Relaxed structures from a DFT study of these cases:
- W on Ga's site with added F near the interface of amorphous HfO2 on amorphous InGaZnO4
- W on Ga's site near the interface of amorphous HfO2 on amorphous InGaZnO4

They can include metastable forms and reference structures, such as a clean host or a free molecule. Learned potentials proposed many of the starting structures, and made any amorphous part.

A periodic cell (Ga19Hf40In20O160WZn20, charge +2, net moment 1 μB), relaxed in r2SCAN:
260
Lattice="11 0 0 0 11 0 0 0 26.3517" pbc="T T T"
O 7.941 1.065 0.061
O 6.085 8.403 0.111
In 1.744 9.299 0.281
O 4.438 5.719 0.435
O 5.208 0.116 0.512
Ga 0.843 4.335 0.734
O 3.475 8.262 0.681
O 10.339 5.569 0.842
Zn 5.244 2.067 1.039
In 9.601 2.115 0.955
O 0.217 7.936 1.135
O 7.642 9.79 1.521
Zn 6.985 7.486 1.6
O 7.194 5.42 1.662
In 4.872 9.57 1.847
In 1.891 1.037 1.934
In 9.702 9.547 1.881
O 0.755 10.279 1.875
O 0.73 2.829 1.996
O 1.841 5.365 1.99
Zn 7.275 0.604 2.063
O 3.654 2.165 2.221
Ga 9.003 5.499 2.222
In 3.657 6.594 2.206
O 8.79 7.451 2.301
O 6.626 2.42 2.402
Ga 0.678 6.78 2.509
O 9.275 0.818 2.658
O 9.226 3.653 2.67
O 5.373 7.741 2.791
O 3.218 10.44 2.847
Zn 2.959 3.785 2.926
Zn 6.215 4.234 2.909
O 2.022 7.829 3.141
O 5.858 10.856 3.415
O 4.523 4.898 3.48
O 10.464 5.925 3.632
Ga 1.636 9.614 3.598
Zn 4.244 0.937 3.72
In 0.107 3.847 3.816
Zn 8.13 2.455 3.869
O 10.335 9.277 3.945
O 1.232 0.609 4.102
O 7.66 5.983 4.531
In 9.113 7.598 4.515
In 10.187 0.372 4.591
O 2.003 4.016 4.609
In 5.79 7.186 4.763
Ga 6.83 10.379 4.872
O 3.683 6.822 4.993
O 7.287 8.652 5.006
O 6.769 3.302 5.052
O 8.149 0.709 5.209
O 10.224 2.611 5.212
O 3.737 1.733 5.396
O 2.046 9.416 5.469
In 3.67 4.807 5.577
Ga 7.266 4.835 5.918
Zn 5.427 2.19 6.032
In 2.008 0.646 6.089
Ga 2.997 8.005 6.169
O 5.968 0.101 6.367
O 5.655 5.644 6.37
O 9.942 7.498 6.455
O 10.952 10.753 6.488
Zn 0.384 8.8 6.716
O 4.738 8.508 6.761
Ga 10.659 3.026 6.954
Ga 7.732 1.008 7.058
O 0.108 4.744 7.39
O 8.322 4.944 7.435
O 1.827 7.412 7.445
Ga 4.842 10.179 7.489
O 3.313 4.42 7.606
Ga 9.81 6.071 7.55
O 1.01 1.906 7.654
O 6.458 2.291 7.683
O 3.11 10.773 7.719
O 9.175 2.188 7.768
Zn 5.595 7.032 7.751
O 8.408 10.576 7.994
Zn 1.771 5.568 8.066
In 10.348 0.369 8.41
O 7.141 7.465 8.803
O 0.557 9.512 8.817
In 7.803 3.474 8.934
O 5.603 10.532 9.149
Zn 2.071 2.211 9.201
Ga 2.313 9.994 9.219
Zn 5.469 1.512 9.313
Ga 4.218 4.525 9.276
O 4.517 6.439 9.257
O 10.275 6.596 9.31
In 7.595 9.34 9.45
O 3.95 2.657 9.687
O 3.596 8.874 9.917
O 6.094 4.511 10.002
Ga 10.898 8.243 9.997
O 2.425 5.357 10.108
O 7.029 2.014 10.308
O 2.216 0.412 10.35
O 10.052 0.889 10.366
Ga 3.18 7.098 10.491
O 8.981 3.964 10.624
In 6.327 6.595 10.562
O 9.347 8.914 10.683
Ga 9.615 5.68 10.79
Ga 4.837 9.927 10.864
O 1.392 2.712 10.983
O 1.399 7.878 11.039
In 8.202 0.581 11.273
O 6.209 8.748 11.32
Zn 0.627 0.705 11.473
Ga 1.704 4.391 11.624
O 8.18 6.457 11.64
In 3.415 1.825 11.738
Zn 6.722 3.39 11.699
O 4.983 0.453 11.828
O 0.021 5.212 11.893
O 4.54 6.738 11.925
O 3.442 3.941 12.266
In 9.804 3.231 12.479
In 8.722 8.388 12.646
O 3.093 9.244 12.594
O 0.385 9.934 12.666
O 7.888 2.123 12.824
O 10.728 1.5 13.05
Ga 4.393 5.262 13.026
W 1.483 8.498 12.99
O 8.271 10.446 13.037
O 6.166 4.539 13.18
Zn 5.564 8.169 13.172
O 2.094 6.67 13.288
O 10.639 7.573 13.305
O 2.572 1.026 13.473
O 1.038 3.861 13.676
Zn 7.685 5.827 13.736
O 9.304 4.697 13.91
O 7.261 7.666 13.911
Zn 10.023 10.854 13.901
Hf 0.312 5.757 14.088
Zn 3.537 10.425 14.219
Hf 7.104 1.121 14.501
Hf 1.207 2.035 14.534
O 5.253 2.155 14.722
O 4.591 8.627 14.784
O 4.41 5.563 14.855
O 1.765 8.717 14.853
Hf 5.81 4.02 15.359
O 8.545 0.107 15.465
O 0.385 0.2 15.459
O 10.384 2.579 15.567
O 7.622 2.778 15.562
Hf 3.31 7.183 15.607
O 5.821 10.896 15.624
O 1.71 5.887 15.702
O 10.207 5.992 15.817
O 7.262 5.355 15.882
O 2.461 2.506 16.018
Hf 9.212 4.201 16.018
O 3.158 10.77 16.11
Hf 4.408 1.36 16.521
Hf 5.786 9.103 16.638
Hf 9.769 1.008 16.658
Hf 1.272 9.802 16.791
O 4.832 3.518 16.977
O 7.455 8.14 17.02
O 10.699 8.27 17.118
O 4.651 7.488 17.158
Hf 0.57 6.406 17.343
O 2.229 7.928 17.258
O 0.132 4.209 17.383
Hf 2.018 3.424 17.754
O 8.686 4.691 17.879
Hf 7.252 6.074 17.875
O 10.608 10.662 17.885
O 5.809 1.29 18.016
Hf 9.08 8.842 18.206
O 9.35 2.038 18.305
O 3.435 2.057 18.413
O 2.255 10.306 18.43
O 2.214 5.308 18.503
O 5.231 9.676 18.52
O 8.082 10.578 18.512
O 6.025 5.006 18.869
O 0.994 2.255 18.978
Hf 3.461 8.474 18.967
Hf 5.315 3.107 19.07
Hf 10.163 3.767 19.23
O 8.337 7.19 19.184
O 10.729 6.044 19.257
Hf 9.729 0.479 19.739
Hf 6.358 0.194 19.762
Hf 2.621 0.782 19.834
O 1.549 7.959 19.752
O 9.957 9.189 20.005
O 6.92 2.429 20.128
O 3.934 6.962 20.212
O 8.749 4.673 20.389
Hf 1.584 5.977 20.353
O 4.653 1.21 20.454
O 3.236 9.854 20.616
O 0.618 0.211 20.692
O 4.367 3.847 20.733
O 9.788 2.269 20.789
O 0.569 4.192 20.795
Hf 9.355 6.519 20.909
O 8.138 0.175 20.968
Hf 0.708 9.181 21.166
O 6.041 9.823 21.43
O 2.391 2.04 21.476
Hf 7.682 3.503 21.673
Hf 4.568 5.675 21.731
O 0.17 7.061 21.753
O 8.064 7.765 21.842
Hf 0.493 2.38 21.888
O 6.543 5.224 22.049
O 2.49 5.866 22.137
Hf 4.244 2.342 22.343
Hf 4.223 9.342 22.363
Hf 7.967 9.713 22.389
O 2.132 8.714 22.62
O 10.131 9.536 22.613
O 8.94 5.478 22.777
O 4.11 0.268 22.905
O 6.266 2.466 22.875
O 5.044 7.405 22.93
O 8.826 2.826 23.246
O 4.169 4.263 23.234
O 0.624 0.852 23.469
Hf 7.269 6.675 23.47
Hf 1.534 6.994 23.511
O 0.491 3.443 23.573
O 8.538 0.068 24.02
O 7.212 8.727 24.066
O 3.315 2.134 24.352
Hf 9.708 4.402 24.362
Hf 10.438 10.44 24.42
O 6.155 0.334 24.604
Hf 7.406 1.977 24.555
O 0.088 6.032 24.593
O 4.022 9.301 24.552
O 2.971 6.373 24.742
O 5.885 5.865 24.799
O 0.633 8.638 24.918
Hf 4.165 0.288 24.968
Hf 1.231 2.056 25.023
O 8.509 6.359 25.146
Hf 3.979 4.347 25.22
Hf 4.614 7.438 25.333
O 8.192 3.649 25.535
O 5.545 3.112 25.786
Hf 7.301 10.014 25.778
O 10.724 3.299 25.935
Hf 10.145 7.267 25.87
O 9.304 9.236 25.897
O 10.845 0.772 25.959
O 2.247 3.705 26.042
O 2.409 0.379 26.157
Zn 6.795 4.825 26.219

A periodic cell (Ga19Hf40In20O160WZn20, net moment 1 μB), relaxed in r2SCAN:
260
Lattice="11 0 0 0 11 0 0 0 26.3517" pbc="T T T"
O 7.866 1.044 0.039
O 6.05 8.394 0.085
In 1.715 9.313 0.233
O 5.17 0.083 0.444
O 4.368 5.707 0.418
Ga 0.854 4.342 0.709
O 3.435 8.268 0.655
In 9.52 2.166 0.894
O 10.353 5.591 0.875
Zn 5.221 2.023 0.988
O 0.213 7.956 1.111
O 7.614 9.782 1.517
Zn 6.984 7.52 1.587
O 7.176 5.44 1.692
In 4.831 9.576 1.814
O 0.733 10.297 1.834
In 1.868 1.049 1.906
In 9.686 9.573 1.863
O 0.734 2.846 1.97
O 1.837 5.372 1.965
Zn 7.26 0.596 2.066
O 3.647 2.162 2.183
Ga 8.988 5.524 2.25
In 3.639 6.6 2.198
O 6.625 2.426 2.319
O 8.791 7.476 2.293
Ga 0.657 6.775 2.474
O 9.255 0.851 2.634
O 9.217 3.666 2.645
O 5.358 7.759 2.763
O 3.188 10.461 2.809
Zn 2.942 3.784 2.888
Zn 6.193 4.205 2.902
O 1.993 7.832 3.123
O 4.505 4.897 3.434
O 5.835 10.865 3.389
O 10.459 5.94 3.634
Ga 1.61 9.621 3.572
Zn 4.219 0.947 3.709
Zn 8.137 2.444 3.825
In 0.093 3.842 3.791
O 10.34 9.304 3.923
O 1.204 0.631 4.082
O 7.69 5.998 4.509
In 9.138 7.621 4.528
In 10.188 0.376 4.615
O 1.987 4.024 4.574
In 5.804 7.183 4.721
Ga 6.813 10.394 4.85
O 6.769 3.289 4.991
O 3.685 6.82 4.956
O 7.293 8.669 4.988
O 8.156 0.709 5.195
O 10.221 2.645 5.226
O 3.727 1.751 5.383
O 2.105 9.466 5.409
In 3.669 4.793 5.534
Ga 7.292 4.813 5.87
In 2.011 0.635 6.073
Zn 5.418 2.2 6.055
Ga 3.008 8.035 6.105
O 5.943 0.129 6.318
O 5.66 5.6 6.292
O 9.927 7.535 6.482
O 10.986 10.711 6.53
O 4.761 8.506 6.71
Zn 0.386 8.789 6.872
Ga 7.754 1.055 7.041
Ga 10.669 3.108 6.962
O 8.344 4.914 7.388
O 1.861 7.495 7.433
Ga 4.809 10.193 7.445
O 0.068 4.818 7.519
O 1.014 1.939 7.605
O 3.28 4.485 7.568
Ga 9.732 6.155 7.638
Zn 5.611 6.995 7.647
O 6.487 2.309 7.682
O 3.071 10.738 7.726
O 9.222 2.201 7.766
O 8.451 10.647 7.99
Zn 1.767 5.649 8.069
In 10.399 0.406 8.444
O 7.255 7.278 8.629
In 7.869 3.486 8.93
O 0.517 9.508 9.02
O 5.706 10.468 9.017
Zn 2.119 2.213 9.109
In 7.447 9.246 9.097
Ga 4.239 4.49 9.207
O 4.64 6.384 9.195
Ga 2.333 9.935 9.264
Zn 5.574 1.416 9.409
O 10.156 6.811 9.369
O 3.995 2.642 9.538
O 3.733 8.883 9.852
O 6.136 4.421 10.041
O 2.493 5.404 10.088
O 2.25 0.406 10.343
O 7.255 1.95 10.255
O 10.154 1.028 10.409
Ga 3.396 7.093 10.449
Ga 10.626 8.473 10.356
In 6.438 6.514 10.475
O 9.08 4.03 10.623
O 8.966 9.432 10.584
Ga 9.73 5.744 10.815
O 1.43 2.744 10.897
O 6.409 8.722 11.035
Ga 4.88 9.859 11.058
In 8.351 0.557 11.278
O 5.167 0.667 11.342
O 1.932 7.936 11.288
Zn 0.724 0.827 11.509
In 3.479 1.823 11.574
Ga 1.752 4.401 11.586
O 8.246 6.49 11.646
Zn 6.732 3.251 11.703
O 0.129 5.316 11.924
O 4.67 6.695 11.872
O 3.52 3.901 12.145
In 9.774 3.178 12.447
In 8.166 8.531 12.392
W 0.913 8.245 12.741
O 4.176 9.409 12.731
O 0.535 10.029 12.707
O 7.898 2.096 12.887
Ga 4.535 5.176 12.872
O 8.223 10.52 13.084
O 10.78 1.538 13.173
O 6.233 4.47 13.167
O 2.673 1.019 13.314
Zn 5.346 8.114 13.432
O 1.95 6.658 13.499
O 10.46 7.431 13.523
O 1.202 3.833 13.57
Zn 7.777 5.795 13.713
O 7.098 7.594 13.848
Zn 10.157 10.787 13.929
O 9.397 4.584 13.966
Zn 3.265 10.294 14.132
Hf 0.286 5.55 14.202
Hf 1.445 2.056 14.486
Hf 7.39 0.992 14.657
O 4.261 5.526 14.691
O 1.766 8.794 14.712
O 5.631 2.261 15.092
Hf 2.952 7.119 15.304
O 4.633 8.226 15.297
Hf 5.662 4.242 15.409
O 0.618 0.297 15.489
O 8.914 10.908 15.463
O 8.402 2.381 15.727
O 7.341 5.211 15.667
O 6.034 10.82 15.7
O 2.869 2.609 15.846
O 0.071 2.81 15.902
O 1.665 5.564 15.878
O 10.209 5.98 15.918
O 3.279 10.728 16.022
Hf 9.153 4.267 16.224
Hf 4.49 1.242 16.523
Hf 9.99 1.175 16.598
Hf 1.256 9.731 16.714
Hf 5.805 9.025 16.751
O 7.483 8.043 16.918
O 2.351 7.836 17.136
O 10.766 8.243 17.13
O 5.37 4.296 17.338
Hf 1.751 3.367 17.472
Hf 0.569 6.4 17.478
O 10.856 4.32 17.672
O 10.472 10.602 17.813
O 5.048 7.395 17.878
O 5.825 1.467 18.02
O 8.273 4.614 17.973
Hf 9.006 8.75 18.135
Hf 6.715 6.109 18.158
O 9.295 1.972 18.314
O 3.446 2.286 18.259
O 2.226 10.256 18.331
O 5.074 9.919 18.483
O 1 1.959 18.605
O 2.088 5.146 18.571
O 7.932 10.4 18.551
Hf 3.514 8.495 19.011
Hf 5.193 3.21 19.15
O 8.095 7.183 19.198
Hf 9.803 3.762 19.325
O 10.56 6.132 19.32
Hf 6.288 0.247 19.74
Hf 9.649 0.398 19.652
Hf 2.53 0.837 19.671
O 5.814 5.296 19.702
O 1.633 7.768 19.679
O 9.953 8.973 19.959
O 6.819 2.495 20.152
O 4.534 1.264 20.354
Hf 1.362 5.765 20.393
O 8.607 4.766 20.545
O 0.505 0.167 20.599
O 4.239 7.588 20.641
O 2.981 9.921 20.594
O 0.401 4.028 20.716
O 9.677 2.185 20.77
O 4.144 3.824 20.783
O 8.079 0.172 20.917
Hf 9.233 6.674 20.925
Hf 0.766 9.122 21.041
O 2.247 1.998 21.36
O 5.962 9.914 21.42
Hf 4.653 5.715 21.594
Hf 7.499 3.526 21.741
O 0.138 7.022 21.747
O 7.883 7.823 21.846
Hf 0.364 2.228 21.881
O 2.529 5.934 21.991
Hf 4.162 9.219 22.247
Hf 4.099 2.325 22.315
O 6.496 5.196 22.279
Hf 7.881 9.773 22.387
O 10.06 9.549 22.55
O 2.061 8.687 22.589
O 4.007 0.216 22.822
O 6.128 2.407 22.86
O 8.945 5.649 22.859
O 5.072 7.378 23.075
O 4.13 4.284 23.203
O 8.674 2.902 23.265
O 0.595 0.805 23.44
O 0.38 3.393 23.514
Hf 1.507 6.97 23.467
Hf 7.233 6.72 23.558
O 8.5 0.103 23.996
O 7.239 8.755 24.1
O 3.236 2.109 24.276
Hf 9.665 4.418 24.356
Hf 10.378 10.41 24.37
O 6.102 0.297 24.545
O 3.946 9.258 24.491
Hf 7.273 1.997 24.589
O 0.073 6.016 24.6
O 2.934 6.338 24.693
Hf 4.103 0.233 24.858
O 5.876 5.828 24.872
O 0.597 8.616 24.875
Hf 1.182 2.053 25
Hf 3.986 4.343 25.174
O 8.465 6.337 25.258
Hf 4.568 7.413 25.313
O 8.216 3.603 25.624
O 5.549 3.045 25.701
Hf 7.253 10.021 25.777
O 10.77 0.798 25.903
O 10.725 3.336 25.914
Hf 10.134 7.267 25.876
O 9.284 9.242 25.893
O 2.24 3.685 25.994
O 2.36 0.383 26.094
Zn 6.851 4.854 26.246

A periodic cell (Ga19Hf40In20O160WZn20, charge -1), relaxed in r2SCAN:
260
Lattice="11 0 0 0 11 0 0 0 26.3517" pbc="T T T"
O 7.891 1.018 0.042
O 6.054 8.37 0.036
In 1.767 9.272 0.19
O 4.389 5.681 0.324
O 5.162 0.101 0.439
O 3.5 8.258 0.618
Ga 0.88 4.261 0.723
O 10.362 5.42 0.778
In 9.56 2.124 0.905
O 0.504 7.735 0.999
Zn 5.227 2.022 1.079
Zn 7.006 7.474 1.528
O 7.541 9.766 1.523
O 7.209 5.422 1.686
O 8.952 7.425 1.672
In 4.926 9.56 1.8
In 9.663 9.594 1.823
In 1.915 0.982 1.932
O 0.699 2.71 1.906
O 0.784 10.163 1.853
Zn 7.3 0.605 2.114
O 1.847 5.234 2.058
In 3.678 6.557 2.076
Ga 9.034 5.472 2.152
O 3.684 2.111 2.365
O 6.677 2.424 2.35
O 9.339 0.722 2.543
Ga 0.765 6.736 2.508
O 9.269 3.618 2.627
O 5.374 7.731 2.736
O 3.248 10.388 2.809
Zn 6.286 4.209 2.996
Zn 3.126 3.806 3.099
O 2.124 7.744 3.168
O 4.611 5.056 3.319
O 5.879 10.835 3.401
O 10.427 5.977 3.546
Ga 1.722 9.538 3.566
In 0.159 3.805 3.726
Zn 4.247 0.824 3.823
Zn 8.224 2.489 3.929
O 10.197 9.208 3.872
O 1.247 0.527 4.074
O 7.76 5.955 4.4
In 10.204 0.309 4.548
In 9.113 7.565 4.586
O 1.979 3.807 4.661
In 5.645 7.08 4.693
O 7.248 8.548 4.83
Ga 6.882 10.305 4.826
O 6.866 3.4 4.984
O 8.194 0.705 5.08
O 10.205 2.607 5.139
O 3.561 6.559 5.239
O 1.944 9.287 5.445
O 3.987 0.91 5.729
In 3.696 4.536 5.822
Ga 7.327 4.926 5.888
Zn 5.251 2.538 6.043
In 1.929 0.554 6.117
Ga 2.928 7.923 6.231
O 5.858 5.888 6.424
O 6.274 10.872 6.442
O 9.942 7.526 6.508
O 10.942 10.782 6.497
O 4.628 8.62 6.649
Zn 0.351 8.858 6.82
Ga 10.647 3.065 6.877
Ga 7.762 0.975 6.968
Ga 4.672 10.415 7.193
O 0.119 4.776 7.346
O 8.353 4.969 7.44
O 0.985 1.952 7.634
O 6.502 2.279 7.581
Ga 9.823 6.085 7.584
O 1.768 7.523 7.612
O 9.188 2.233 7.724
Zn 5.628 7.311 7.738
O 2.928 10.708 7.782
O 3.042 4.382 7.936
O 8.592 10.598 7.888
Zn 1.675 5.712 8.22
In 10.373 0.51 8.497
O 7.194 7.623 8.812
Zn 2.192 2.721 8.911
In 7.801 3.486 8.901
O 0.514 9.607 8.933
O 5.441 10.568 8.972
Zn 5.534 1.495 9.177
O 4.554 6.51 9.222
O 10.389 6.59 9.331
Ga 2.306 10.01 9.333
Ga 4.263 4.599 9.4
In 7.671 9.523 9.416
O 4.05 2.657 9.639
O 6.121 4.608 10.038
Ga 10.919 8.264 10.045
O 3.588 8.882 10.02
O 6.975 2.139 10.302
O 2.483 5.447 10.286
O 9.94 1.064 10.49
O 9.083 3.991 10.516
In 6.409 6.679 10.53
Ga 3.279 7.135 10.543
O 2.227 0.281 10.606
Ga 4.981 9.927 10.725
O 1.48 2.76 10.793
Ga 9.697 5.686 10.815
O 9.406 8.869 10.787
O 1.396 7.882 11.149
In 7.956 0.502 11.244
Zn 0.617 0.926 11.374
O 6.185 8.683 11.405
In 3.507 1.716 11.559
O 5.128 0.419 11.738
Zn 6.604 3.372 11.726
Ga 1.78 4.33 11.678
O 8.241 6.418 11.667
O 0.066 5.178 11.941
O 4.554 6.725 11.957
O 3.626 3.84 12.151
In 9.706 3.132 12.352
In 8.729 8.426 12.696
O 3.091 9.201 12.713
O 7.873 2.111 12.846
O 0.428 9.962 12.802
Ga 4.404 5.23 12.977
W 1.466 8.488 13.01
O 8.301 10.515 13.149
O 10.915 1.641 13.153
O 6.188 4.561 13.192
Zn 5.582 8.13 13.211
O 10.673 7.53 13.37
O 2.881 1.047 13.484
O 2.136 6.711 13.534
O 1.392 3.946 13.589
Zn 7.815 5.779 13.663
Zn 10.168 10.927 13.846
O 9.442 4.566 13.94
O 7.31 7.615 13.917
Hf 0.346 5.684 14.104
Zn 3.582 10.375 14.236
Hf 1.537 2.124 14.459
Hf 7.528 0.974 14.634
O 4.309 5.567 14.819
O 4.6 8.512 14.831
O 1.74 8.759 14.962
O 5.745 2.266 15.061
Hf 5.745 4.242 15.356
O 9.113 10.983 15.486
O 0.801 0.375 15.611
Hf 3.14 7.171 15.622
O 8.519 2.417 15.713
O 7.386 5.259 15.697
O 6.265 10.818 15.663
O 10.232 6.042 15.811
O 2.946 2.683 15.86
O 0.172 2.893 15.86
O 1.695 5.664 15.897
Hf 9.24 4.293 16.123
O 3.729 10.67 16.15
Hf 4.566 1.402 16.535
Hf 10.123 1.272 16.638
Hf 5.608 9.163 16.63
Hf 1.022 9.706 16.813
O 7.197 8.016 17.065
O 10.521 8.244 17.152
O 5.432 4.202 17.284
O 4.474 7.493 17.256
O 2.062 7.882 17.282
Hf 1.788 3.458 17.439
Hf 0.471 6.435 17.441
O 10.843 4.363 17.621
O 8.333 4.647 17.921
O 10.433 10.644 17.857
Hf 6.858 6.023 18.016
O 5.823 1.445 18.059
Hf 8.843 8.768 18.198
O 9.287 1.998 18.334
O 3.45 2.357 18.278
O 2.185 10.322 18.278
O 0.982 2.024 18.523
O 5.102 9.79 18.544
O 2.062 5.213 18.569
O 7.877 10.466 18.595
Hf 3.366 8.566 18.975
Hf 5.221 3.251 19.165
O 8.091 7.133 19.193
Hf 9.834 3.772 19.311
O 10.535 6.134 19.323
O 5.762 5.381 19.528
Hf 2.498 0.895 19.649
Hf 9.576 0.43 19.682
Hf 6.241 0.212 19.78
O 1.538 7.851 19.767
O 9.859 9.047 19.962
O 6.809 2.547 20.197
O 4.514 1.283 20.354
Hf 1.343 5.824 20.39
O 8.561 4.741 20.461
O 4.185 7.591 20.525
O 0.467 0.218 20.574
O 2.95 9.985 20.569
O 0.4 4.053 20.701
O 9.644 2.229 20.805
O 4.148 3.867 20.757
Hf 9.211 6.607 20.93
O 8.024 0.203 20.971
Hf 0.67 9.182 21.093
O 2.236 2.032 21.347
O 5.942 9.879 21.433
Hf 4.622 5.764 21.538
Hf 7.561 3.539 21.791
O 0.075 7.012 21.773
O 7.909 7.8 21.849
Hf 0.353 2.267 21.899
O 2.508 5.979 21.985
O 6.47 5.218 22.18
Hf 4.107 9.245 22.225
Hf 4.111 2.348 22.294
Hf 7.872 9.754 22.406
O 10.053 9.557 22.538
O 2.016 8.714 22.581
O 4.006 0.23 22.809
O 8.891 5.502 22.799
O 6.136 2.447 22.89
O 5.036 7.388 23.017
O 4.109 4.298 23.163
O 8.697 2.864 23.343
O 0.587 0.802 23.424
O 0.419 3.412 23.513
Hf 7.237 6.675 23.531
Hf 1.447 6.987 23.49
O 8.496 0.054 24.015
O 7.248 8.714 24.099
O 3.257 2.118 24.262
Hf 9.654 4.437 24.446
Hf 10.386 10.394 24.391
O 6.112 0.283 24.534
O 3.931 9.271 24.462
Hf 7.277 1.999 24.628
O 0.024 6.04 24.61
O 2.908 6.355 24.675
O 5.873 5.8 24.805
Hf 4.12 0.245 24.857
O 0.568 8.629 24.868
Hf 1.19 2.022 24.989
Hf 3.973 4.313 25.13
O 8.472 6.267 25.184
Hf 4.572 7.407 25.245
O 5.519 3.024 25.742
O 8.187 3.598 25.681
Hf 7.254 10.011 25.775
O 10.816 0.725 25.907
O 10.728 3.243 25.872
O 9.299 9.264 25.933
O 2.246 3.66 25.984
Hf 10.076 7.255 26.002
O 2.393 0.382 26.111
Zn 6.771 4.825 26.262
